DFT results

loss of Cl⁻ from TaCl₄(NSi₂H₆) on gas-phase electron attachment to leave neutral TaCl₃(NSi₂H₆) by ωB97M-V//ωB97X-D3(BJ) (remark: not checked against measurements) → reaction threshold energy from thermochemistry at 0 K 0.24 eV
4H-CSi, tantalum at the carbon position, 4H phase, Ta displaced from the quasi-cubic C site on relaxation, +1 charge state, 1×10²⁰ defects per cm³, without phonon-electron scattering by r²SCAN + T-matrix and Boltzmann transport (remark: this method missed its lab check on dopants that give free carriers; the defect's scattering is probably a little low) → mode-averaged phonon-defect scattering rate at 2 THz with only the interatomic force constants (IFCs) perturbed 0.43 ns⁻¹, mode-averaged phonon-defect scattering rate at 3 THz with only the interatomic force constants (IFCs) perturbed 2.4 ns⁻¹, mode-averaged phonon-defect scattering rate at 4 THz with only the interatomic force constants (IFCs) perturbed 8.8 ns⁻¹, mode-averaged phonon-defect scattering rate at 6 THz with only the interatomic force constants (IFCs) perturbed 170 ns⁻¹, mode-averaged phonon-defect scattering rate at 8 THz with only the interatomic force constants (IFCs) perturbed 210 ns⁻¹, mode-averaged phonon-defect scattering rate at 12 THz with only the interatomic force constants (IFCs) perturbed 160 ns⁻¹
Pca2_1 HfO₂ (011) slab in vacuum (8 cation layers), c as polar axis, positive polar surface decorated with F⁻ and negative one with H⁺, areal density 1 per 37 Å² each by LDA on r²SCAN+rVV10 geometries (remark: not checked against measurements; rough, as the bare film leaves this phase) → E(products) − E(reactants) per pair of charges put on the faces when the bare slab takes up HF -1.951 eV
the gas-phase reaction Mo(CO)5 + Si(OH)2(OSiH3)2 → MoH(OSi(OH)(OSiH3)2)(CO)5, second reactant: a molecular model of a geminal silanol; surface modeled: silica by transition-state theory with Eckart tunneling on r²SCAN-D4//ωB97X-D3(BJ) (remark: not checked against measurements) → log10 k at 100 °C (high-pressure limit, k in cm³ molecule⁻¹ s⁻¹) -24.3, log10 k at 200 °C (high-pressure limit, k in cm³ molecule⁻¹ s⁻¹) -22.7, log10 k at 300 °C (high-pressure limit, k in cm³ molecule⁻¹ s⁻¹) -21.6, log10 k at 400 °C (high-pressure limit, k in cm³ molecule⁻¹ s⁻¹) -20.7
clean molybdenum (110) surface, reaction Mo(cht)(CO)3 → Mo(cht)(CO)3* (between the inhibitors; Mo(cht)(CO)3 = tricarbonyl(cycloheptatriene)molybdenum) at a full inhibitor layer of trimethoxy(propyl)silane (bound by Si(nPr)(OMe)3 → SiC5H13O2* + CH2O* + ½ H2; 2.0 per nm²), 1.54 nm² supercell by rev-vdW-DF2//r²SCAN+rVV10 (remark: not checked against measurements; the inhibitors move aside, over an unknown barrier) → reaction energy from the separated reactants to the adsorbed products -2.04 eV
Pca2₁ HfO₂ with La on 12.5% and Mo on 6.25% of the cation sites, zero pressure, single Hf₂₆La₄Mo₂O₆₄ SQS realization, uniform (no nucleation or domain walls) switching via Pbcm with through-plane O displacement past the cations by PBEsol (remark: the same calculation in r2SCAN+rVV10 missed its lab check; real films switch at far lower fields) → Ec,int from the path's maximum slope, forward direction 17.4 MV/cm, intrinsic coercive field for backward switching, from the steepest slope of the energy path 21.6 MV/cm
surface-hydroxylated (0001) α-Al₂O₃ (areal density of bridging OH = 15.3 nm⁻²), O atom (in C6H15O3Si; bonded to C and Si; accepting an H bond from O; one of 3 alike) of the adsorbed product of the step O-H* + Si(OEt)4 → O-Si(OEt)3* + EtOH, areal coverage of 0.73 per square nanometer by r²SCAN on r²SCAN+rVV10 geometries (remark: the product may have lower forms) → ground-state QTAIM charge of O -1.39 e, net Bader charge of the core-ionized oxygen atom, core-hole charge included -0.79 e, number of electrons gained by the adsorbate on core-hole formation from Bader analysis, which overestimates the charge transfer 0.13
NbBr₅ + SiH₃ → NbBr₄ + SiH₃Br (abstraction, gas phase) by CCSD(T)//ωB97X-D3(BJ) (remark: the same calculation in ωB97M-V missed its lab check on transition metals' reaction enthalpies) → ΔH of reaction at 298 K -176.8 kJ/mol
nitrogen-on-oxygen substitutional defect in InGaZnO₄ (amorphous, 3 K/ps cooling), charge +1, as N bonded to an O, with O bonded to Ga at 1.94 Å, In at 2.36 Å, and N bonded to Ga at 1.92 Å, Zn at 2.18 Å, In at 2.28 Å by r2SCAN (remark: a learned potential made the glass) → d(O–N) 1.518 Å, highest harmonic wavenumber of the defect with the host atoms frozen 794 cm⁻¹, atoms-in-molecules (AIM) charge on that oxygen atom -0.89 e, atoms-in-molecules (AIM) charge on that nitrogen atom -0.89 e
dimer-reconstructed Si(100)-(2×1) surface with each dimer atom capped by one H, etch step (*Si)2(*SiH)SiCl + HCl(g) → (*Si)2SiCl2 + *SiH2 (HCl breaking the Si-Si dimer bond), 1.18 nm² surface cell by HSE06-D3(BJ)//r²SCAN+rVV10 (remark: not checked against measurements) → reaction energy with the separated reactants as the zero of energy -0.76 eV
bare Ru(0001), RuO4 adsorbed on a full inhibitor layer of 1,3-dimethylimidazol-2-ylidene (bound by IMe → C5H7N2* + ½ H2; 3.8 per nm²), less one molecule per cell,, 1.57 nm² cell by rev-vdW-DF2//r²SCAN+rVV10 (remark: not checked against measurements) → adsorption energy of the intact molecule, negative when bound -4.18 eV
La₂O₃ on SiO₂ (both amorphous), O atom (bonded to 2 Si at 1.63 Å with an angle of 155°; 1.0 Å into the amorphous SiO2 from the interface) in a stack by HSE06 ΔSCF (remark: atoms' shifts narrowly missed their lab check; one small model of the interface; includes this model's interface dipole) → O 1s CLS vs. mean BE inside a-La₂O₃ 3.57 eV